Calculated properties

[ωB97M-V/SMD//B3LYP-D4] fourth transition state in the aqueous cleavage of the Zr-O bond of Zr(OH)3-OZr(OH)3 (a cluster model of ZrO2) by HO2⁻ (keeping its O-O bond), 3 further explicit waters, etchant at 1 mol/L, a path on which the metal first binds the new group; at this point: Zr-O breaks: Wiberg bond index of the Zr–O bond to the leaving group = 0.05, intrinsic atomic orbital partial charge on the central zirconium atom = 1.70 e, IAO-derived partial atomic charge on the O being displaced = -0.86 e
[RPBE on r2SCAN geometries] substitutional bismuth on an niobium site in a-NbN, mean over sites (remark: not checked against measurements; a learned potential made the glass; sites were chosen for an easy hop of the host's atom): Em into a neighbouring V_Nb = 0.70 eV
[DFT (PBEsol)] diffusion of the interstitial N along the (011) twin boundary in MnP-type NiSi (remark: not checked against measurements; some host atoms leave their sites in the lowest form): segregation energy of the defect from the NiSi lattice interior (negative = trapped at the boundary) = -0.41 eV
[ωB97M-V//r2SCAN+rVV10] fluorinated anatase TiO2(101), with 10.3 F per nm², reaction Ti(NMe2)2* + 2 F* → Ti vacancy + TiF2(NMe2)2(g) at a top Ti atom (originally bonded to 4 O and 2 F), 1.16 nm² cell (remark: not checked against measurements; a state may be metastable): energy required for desorption of the etch product = 3.99 eV
[transition-state theory with Eckart tunneling on ωB97M-V//ωB97X-D3(BJ)] reaction of TaH2I3 with H2 to form TaH3I2 and HI in the gas phase (remark: this method missed its lab check on rates): log10(k∞/k_coll) at 100 °C = -21.0, log10(k∞/k_coll) at 200 °C = -17.1, log10(k∞/k_coll) at 300 °C = -14.6, log10(k∞/k_coll) at 400 °C = -12.8
[rev-vdW-DF2//r2SCAN+rVV10] Al2O3(1-102) (α phase, clean surface), etch step (*F)2(*O)(*OH)2AlF → the surface without it + AlF3(g) (AlF3 leaving; once the site has reacted with 3 HF), 1.22 nm² cell (remark: not checked against measurements; it's only for a move to another site; the saddle may be that of another motion): activation energy = 1.97 eV, energy barrier for the reverse reaction, starting from an intermediate = 2.19 eV
[r2SCAN on r2SCAN+rVV10 geometries] clean W(110) surface, surface W atom (bonded to 10 W, and to Cl and Si of the adsorbate; 0.1 Å above the adsorbate-free surface's top heavy atom) beside intact adsorbed SiH2Cl2, coverage 0.88 per nm² (remark: at best metastable, as a reacted form is lower): Bader charge on W in the ground state = 0.24 e, net Bader charge of the core-ionized tungsten atom, core-hole charge included = -0.36 e
[DFT (PBEsol)] AlN(10-10) with OH and H coadsorbed one per site on all first-layer Al and N atoms respectively, band of the antisymmetric C-H stretch of CH3 bonded to Si (6 modes per cell) at the reacting site after the step O-H* + SiMe3(NMe2) → O-SiMe3* + HNMe2, 0.9 nm² cell (remark: the product may have lower forms): mean harmonic wavenumber weighted by IR intensity = 3029 1/cm
[r2SCAN ΔSCF on r2SCAN+rVV10 geometries] clean Ru(0001) surface, C atom (bonded to O and 2 C, and to Ru of the surface; one of 2 alike) of intact adsorbed 2,2,6,6-tetramethyl-3,5-heptanedione (enol), coverage 0.63 per nm² (remark: its lab check passed, but had no case like this): BE(C 1s) relative to the Fermi edge with single-line experimental calibration = 284.95 eV
[LAK ΔSCF on r2SCAN geometries] amorphous In-Ga oxide (In:Ga = 2:1), In atom (neighbours O at 2.13, 2.13, 2.16, 2.19, 2.25 and 2.29 Å; nearest metal Ga at 3.08 Å), defect-free, quenched sample 6 (remark: not checked against measurements; a learned potential made the glass): In 3d binding energy relative to the average for indium in the defect-free film = -0.27 eV
[rev-vdW-DF2] decomposition of SiBrCl2* to SiCl2* and Br* on the Sc/Si-terminated (010) surface of ScSi indexed with c < a < b (remark: not checked against measurements): surface reaction energy ΔE, each adsorbate in its own cell = -1.26 eV
[r2SCAN meta-GGA] amorphous gallium-zinc oxide (1:1 Ga:Zn), Ga atom (bonded to 4 O; 3.75 Å from the defect) at an O vacancy (charge +2; the missing O was bonded to 4 Zn; nearest metals Zn at 2.3 Å, Zn at 2.5 Å, Zn at 2.7 Å, Zn at 2.7 Å and Ga at 3.3 Å) (remark: such values missed their lab check; a learned potential made the glass): ⁷¹Ga QCC (C_Q) = 20.7 MHz, EFG asymmetry parameter η = 0.85
[HSE06 hybrid DFT] gallium vacancy near the interface of Al2O3 with the As-terminated (001) surface of In0.5Ga0.5As, 2.4 Å into the In0.5Ga0.5As from interface 2, the lower As-terminated (001) face of In0.5Ga0.5As against Al2O3, at a site bonded to 4 As (remark: one site in one model): spin-only total magnetic moment of the supercell, charge state -2 = 1 μ_B, R_min(As-As) across the vacancy (charge -2) = 3.09 angstrom, maximum on-site spin moment from Hirshfeld partitioning, on As, charge state -2 = 0.60 μ_B
[HSE06 on r2SCAN+rVV10 geometries] perovskite BaTiO3 with 1 Nd for Ba and 1 Al for Ti in 8 formula units, one quasi-random cell, stress-free, space group R3m (remark: not checked against measurements; 4f levels left out): theoretical electronic band gap = 3.64 eV
[optB86b-vdW] antiparallel bilayer of GaSe-type InS on SnSe2 midway between AbC AccA and AbC BaaB stacking, sites lettered from the bottom, anions in capitals, strained to a common lattice (remark: not checked against measurements; sensitive to the choice of valence shells): energy relative to AbC AccA stacking = 18.64 meV per unit cell, van der Waals gap (distance between facing atomic planes) = 3.129 angstrom
[harmonic transition-state theory on optB88-vdW//rev-vdW-DF2] the reaction ScCp3* → ScCp2* + (Cp)* on Al/Sc-terminated Al3Sc(111) precovered with 6.9 H per nm², 2.03 nm² cell (remark: the same calculation in rev-vdW-DF2 missed its lab check on clean surfaces' barriers; the surface itself rearranges; the search may have missed a lower arrangement of the layer; only an estimate, as no saddle converged; may be too fast, as any rise to the separated fragments isn't counted): log10 of the forward rate constant in s⁻¹ at 200 °C = 10.4, log10 of the forward rate constant in s⁻¹ at 300 °C = 10.8, log10 of the forward rate constant in s⁻¹ at 400 °C = 11.0
[HSE06 hybrid DFT] vacant O site with NH introduced, near the interface of amorphous HfO2 on amorphous In2O3, 5.4 Å into the amorphous HfO2 from interface 1 (remark: one site in one model; a metastable level; the passivant doesn't stay bonded at the defect; the defect moves or rebonds away from this site; a nearby site is lower; a lower state of another sort isn't counted; includes a wider rearrangement of the stack; its depth differs with its charge; this method missed its lab check): trap energy ET − EV for the +3/+2 transition, with respect to the a-In2O3 valence band = 1.37 eV
[HSE06 on r2SCAN+rVV10 geometries] La,W co-doped antipolar orthorhombic Pbca Hf0.5Zr0.5O2 with 6.25% La and 3.12% W on the cation sites, stress-free, one quasi-random Zr15Hf14La2WO64 cell (remark: not checked against measurements): highest occupied energy level vs. that of the polar Pca2_1 polymorph, aligned on the anions = -0.04 eV, E_CBM − E_CBM(polar Pca21 phase), aligned at the anions = -0.09 eV
[optB88-vdW//rev-vdW-DF2] Hf(cyclo[C(CH2)CHCHCHCH])(MeCp) adsorbed on Hf/N-terminated HfN(100) (remark: the same calculation in rev-vdW-DF2 missed its lab check; an adsorbate's ring lies on the surface, and has nearly left its metal): energy of formation from Hf(s), CH4(g) and H2(g) = 9.14 eV
[ωB97M-V/SMD//B3LYP-D4] the aqueous cleavage of the Si-Sn bond of SiH2(OH)-SnH3 (a cluster model of SiGeSn) by F⁻, 3 further explicit waters, etchant at 1 mol/L, associative path (remark: this method missed its lab check; no saddle was found, so a constrained structure stands in for it; in ωB97M-V/SMD it lies below a neighboring minimum, so is no barrier from that side): Gibbs free energy of TS2 (Si–Sn bond cleavage) relative to the separated reactants at 25 °C = 26.4 kJ/mol
[HSE06-D3(BJ)//r2SCAN+rVV10] H-terminated Si(111), neutral S atom on Si's site, 1.15 nm² cell (remark: r2SCAN+rVV10 missed its lab check; the dopant has lost some of that site's bonds): segregation energy from layer 8 to the surface layer, negative if favorable = -0.38 eV, E_seg(8→4) (negative = favourable) = -0.04 eV
[HSE06 ΔSCF on r2SCAN+rVV10 geometries] amorphous Si2N2O (NH2: 1.7 nm⁻², OH: 3.4 nm⁻², NH: 3.4 nm⁻²), F atom (bonded to Hf; accepting an H bond from O; one of 2 alike) of intact adsorbed HfF4, coverage 0.85 per nm² (remark: its lab check passed, but had no case like this; one small patch, and a learned potential made the glass; the surface is metastable, as it has a lower form): EB(F 1s) (adsorbate-free surface E_vac = 0, calibrated to one experimental line) = 689.78 eV
[transition-state theory on rev-vdW-DF2//r2SCAN+rVV10] β-Si3N4(0001) surface with 6.0 NH2/nm² and 6.0 NH/nm², reaction N-H* + Si(NCO)4 → N-Si(NCO)3* + HNCO (first ligand exchange), 1.50 nm² cell (remark: r2SCAN+rVV10 missed its lab check on barriers): base-10 logarithm of the forward reaction rate (s⁻¹ per vacant site) for the gaseous reactant at 1 Torr and 100 °C = 0.2, base-10 logarithm of the forward reaction rate (s⁻¹ per vacant site) for the gaseous reactant at 1 Torr and 200 °C = -0.5, base-10 logarithm of the forward reaction rate (s⁻¹ per vacant site) for the gaseous reactant at 1 Torr and 300 °C = -1.0, base-10 logarithm of the forward reaction rate (s⁻¹ per vacant site) for the gaseous reactant at 1 Torr and 400 °C = -1.3, base-10 log of the elementary-step rate constant, in s⁻¹, from the adsorbed initial state at 100 °C = 9.0, base-10 log of the elementary-step rate constant, in s⁻¹, from the adsorbed initial state at 200 °C = 9.8
[optB88-vdW//rev-vdW-DF2] Ni(iPr-dad)2 adsorbed on Al/Ni-terminated NiAl(110) precovered with 21.9 Ni per nm², 1.64 nm² cell, iPr-dad: 1,4-diisopropyl-1,4-diazabutadiene (remark: the same calculation in rev-vdW-DF2 missed its lab check on clean surfaces): binding energy to the surface (negative if bound) = -2.92 eV
[rev-vdW-DF2] Ir(111), with a quarter layer of O in fcc hollows (2×2), band of the symmetric Ru-C stretch of CH bonded to two C and Ru (one mode per cell) at the reacting site after the step RuCp2 → C10H9Ru* + H* (RuCp2 dissociates at a C-H bond of a ring), 1.0 nm² cell (remark: not checked against measurements; the product may have lower forms): out-of-plane IR intensity per cell = 0.0 km/mol
[B3LYP-D4/C-PCM] second transition state in the aqueous cleavage of the Si-H bond of Si(OH)3-H by water (helped by H3PO4), 3 further explicit waters, etchant at 1 mol/L, associative path; at this point: Si-H breaks and 4 H transfers: Si–H(leaving group) distance = 1.737 angstrom, magnitude of the imaginary wavenumber = 963 1/cm
[PBEsol ΔSCF on r2SCAN+rVV10 geometries] TMS-functionalized α-cristobalite SiO2(101) with 2.4 O-TMS and 2.4 OH per nm², C atom (in a molecule with no bond to the surface; bonded to 3 H and N; one of 8 alike) of intact adsorbed Zr(NMe2)4, coverage 0.61 per nm² (remark: not checked against measurements; one of several forms of this termination): C 1s core-level binding-energy shift relative to C bonded to 3 H and N in gaseous Zr(NMe2)4, averaged over 8 such atoms = -0.82 eV
[r2SCAN+rVV10//rev-vdW-DF2] reaction SiF* → F* + Si* on Si-terminated tetragonal WSi2(112) precovered with 12.1 O per nm², 1.24 nm² cell (remark: the same calculation in rev-vdW-DF2 missed its lab check on clean surfaces' barriers; the surface itself rearranges; the layer rearranges into a higher form than its reference, and a lower one may exist; may include a further rebuilding of the surface): reverse activation barrier from the separately adsorbed products = 1.39 eV, transition-state energy relative to that on the clean surface, both referenced to the gas phase = -0.08 eV
[r2SCAN+rVV10] TiN/Al0.67Sc0.33N/TiN stack in short circuit ((0001)-oriented wurtzite film, Ti-terminated (111) electrodes), 8 cation planes thick, ordered alloy with zigzag chains of the rarer cation, rock-salt TiN strained to fit the film, abrupt single-domain model, with Ru in place of the metal of the electrode's first plane at its top interface, polarized toward the top interface, planes counted from the interface that the polarization points away from (remark: not checked against measurements; the electrode is strained by up to 5.6%): DOS(EF) of cation plane 1 = 0.091 per eV per cation, DOS(EF) of cation plane 2 = 0.011 per eV per cation, DOS(EF) of cation plane 3 = 0.0013 per eV per cation, DOS(EF) of cation plane 4 = 0.00014 per eV per cation, DOS(EF) of cation plane 5 = 0.00011 per eV per cation, DOS(EF) of cation plane 6 = 0.00025 per eV per cation
[r2SCAN meta-GGA] amorphous indium-gallium oxide (1:5 In:Ga), O atom (bonded to 3 Ga; 2.82 Å from the defect) at an O vacancy holding two H (charge +2; as one H on metal and a hydroxyl; the missing O was bonded to 3 Ga; nearest metals Ga at 1.8 Å, Ga at 2.1 Å, Ga at 2.1 Å, Ga at 3.1 Å and Ga at 3.6 Å) (remark: not checked against measurements; a learned potential made the glass; without the cell's charged background, about 0.2 eV higher per unit of positive charge; with the core hole its sign may differ): initial-state O 1s binding energy relative to the average for oxygen in the defect-free film = 0.35 eV, change in the atom's initial-state O 1s binding energy on introducing the defect = 0.13 eV
[DFT (PBEsol)] H diffusion along the Σ5(210)[001] symmetric tilt GB in bcc Mo (remark: the same calculation in r2SCAN missed its lab check): Q along [001] (formation + migration) = 0.35 eV, Q along [1-20] (formation + migration) = 0.81 eV, activation energy difference relative to bulk diffusion, along the easiest direction = 0.18 eV, difference between grain-boundary and bulk activation energies plus segregation energy (lowest-barrier direction) = -0.75 eV
[r2SCAN+rVV10] Cu(111) clean surface, reaction NH2* → NH* + H* (ligand's decomposition on a metal; following NH3 → NH2* + H), 0.88 nm² cell: Bader charge of the reacting N atom at the transition state = -1.12 e, Bader charge of the reacting H atom at the transition state = -0.02 e